formula, symmetry, case, functional, remark, result
Hf2TaRu intermetallic, P4/mmm, "(110) surface, 11.3 Å thick film", PBEsol, -, density of states within about 0.2 eV of the Fermi level 0.941 states/eV per atom
NaC2O2, P2_1/c, "V_Na[0] defect, vs. pure elements, 40 atoms/cell", HSE06, doubtful: it includes the strain energy of another functional's geometry, formation energy 4.27 eV
Cu3Au-type TiPt3, -, "Fe_Ti defect, 1 of 8 replaced", HSE06, doubtful, substitution energy 1.72 eV
ordered Ba0.5Ca0.5AuAs, P-3m1, "Ba_i[0] defect, vs. pure elements, 24 atoms/cell", LDA, doubtful: it includes the strain energy of another functional's geometry, formation energy 1.47 eV
Mg5PbGe6O18, C2/c, far pair, Hartree-Fock, -, calculated widest gap near the Fermi level 10.31 eV; calculated gap between filled and empty levels 10.31 eV
boron monoselenide, R-3m, "sheet, 2-layer", HSE12, -, calculated smallest direct gap 4.294 eV
VCrFe2, F-43m, "(110) surface, 4.0 Å film", r²SCAN, doubtful: it includes the strain energy of another functional's geometry, surface energy 2.79 J/m²
lutetium digermanate, C2/m, "V_Ge[0] defect, simulation box of 33 atoms", BLYP, -, net spin moment of the cell 4 μB; largest spin moment on one atom 0.881 μB
chromium manganese iridium silicide CrMnIrSi, F-43m, "(110) surface, 4.1 Å thick film", HSE06, -, magnetic moment 2.21 μB per atom
scandium telluride Sc5Te2, Cmcm, -, SG4, -, density of states within about 0.4 eV of the Fermi level 1.052 states/eV per atom
FeNi6 intermetallic, R-3, "(10-11) surface, 8.2 Å thick film", EAM (force field), -, surface energy 2.06 J/m²
barium lanthanum ruthenium oxide Ba2LaRuO6, P-1, "Rb_Ba defect, 1 of 6 replaced", r²SCAN, not the ground state, net spin moment of the cell 8 μB